Calculated properties

HISS predicts that a gallium dangling bond back-bonded to three N atoms with an H atom added, near the interface of Si₃N₄ on the polar faces of GaN (0.6 Å into the GaN from interface 1, the Ga face, (0001), of GaN against Si3N4) (remark: one site in one model; the defect moves or rebonds away from this site; a lower structure may be missing; not checked against measurements) has a hydrogen binding energy referenced to the isolated atom in the n-type limit (Fermi energy at the CBM of GaN, positive if favorable) of 2.20 eV. ωB97M-V/SMD//B3LYP-D4 with no outer waters gives [SbF₄(OH)]²⁻(aq) (distorted square pyramidal, singlet) a Sb partial atomic charge (IAO) of 1.64 e, a mean IAO partial charge on the F ligands of -0.76 e, a sum of IAO atomic charges over the OH ligand of -0.59 e and an IAO charge on the most positive H of 0.376 e. rev-vdW-DF2 gives Co(CO)₃(NO) on the Co/Si-terminated (100) surface of CoSi at an initial N(CH₃)₂ coverage of 2.6 nm⁻² (1.17 nm² cell) (remark: this method missed its lab check on clean surfaces; a pose with a barely broken bond is lower; an adsorbed state may be short-lived; it may split as it lands) a chemisorption or physisorption energy (negative if bound) of -1.99 eV. G0W0@ωB97X-D3(BJ)//ωB97X-D3(BJ) gives gaseous GeCl4(PMe3) (name: tetrachloro(trimethylphosphine)germanium) a BE of occupied level 13 (levels counted from the highest, degeneracies grouped) of 19.3 eV. rev-vdW-DF2 predicts that the band of the torsion of OH bonded to Si (one mode per cell) at the reacting site after the step Hf-O-H* + AlMe3 → Hf-O-AlMe2* + CH4 (earlier: HfCl4 binds at O-H and loses Cl as HCl, then H2O replaces the grafted group's Cl with OH, releasing HCl (three times)) on hydroxylated α-cristobalite SiO₂(101) (single silanols, 4.9 OH/nm²) (1.6 nm² cell) (remark: not checked against measurements; the product may have lower forms) has an infrared band strength per cell for out-of-plane polarisation of 19 km/mol. r2SCAN with HSE06 band edges predicts that beryllium replacing yttrium (Be_Y) in rhombohedral yttrium oxide fluoride (R3̄m, rhombohedral) (remark: the carriers may be the host's own; a charge may not be stable; the host's gap may be too narrow; the carriers probably lie mostly on the host's atoms; this method missed its lab check) has a (1+/3+) level relative to the valence band maximum of 0.99 eV and a (1+/3+) level's depth below the conduction band minimum of 5.65 eV. r2SCAN gives iridium replacing titanium (Ir_Ti) in hexagonal titanium diboride (TiB₂) (P6/mmm, hexagonal) (remark: not checked against measurements; may not be converged with the cell's size) a solution energy of Ir relative to bulk Ir and bulk Ti of 5.31 eV. HSE06 on r2SCAN+rVV10 geometries gives Er-doped polar orthorhombic HfO₂ (Pca2₁) with Er on 6.25% of cation sites and charge-compensating vacancies on 1.56% of O sites ((001) film at -2% biaxial strain, one quasi-random Hf30Er2O63 cell, uniform polarization reversal through the tetragonal structure) (remark: not checked against measurements) a polarisation switching barrier of 56.4 meV per formula unit.